With r²SCAN, we obtain for La2TiNiO6 (Fm-3m) a unit-cell parameter a of 7.806 Å, a theoretical density of 6.709 g/cm3 and an average nearest-neighbor distance of 2.096 Å.
Calculations on IrMn2Pd (C2/m) with PW91 yield a magnetic moment of 0.0 Bohr magnetons per atom.
With r²SCAN, we obtain for Pb2Te3Zn (I4/mmm) (1 GPa) (remark: doubtful) a density of states within about 0.2 eV of the Fermi energy of 0.062 states/eV per atom.
Calculations on Co17Th2 (R-3m) with PBEsol yield a unit-cell parameter a of 8.243 Å, a lattice parameter c of 11.98 Å, a theoretical density of 10.36 g/cm3 and an average nearest-neighbor distance of 2.412 Å.
Calculations on FeBi2SnO6 (Cm) with PBE (remark: not the ground state) yield an enthalpy of formation of -1.2 eV atom⁻¹.
With PET-OMat-S (machine-learned potential), we obtain for NiCu2Al5 (Pmm2) a K0 of 107 GPa.
Calculations on HgY (Pm-3m) (-1% biaxial strain parallel to (001)) with PET-OMat-S (machine-learned potential) (remark: without LO-TO splitting) yield an ω_max(Γ) of 92 cm^-1.
Calculations on Ce3Ga (Pm-3m) (0.5 GPa) with LDA (remark: without LO-TO splitting) yield an ω_max(Γ) of 147 cm^-1.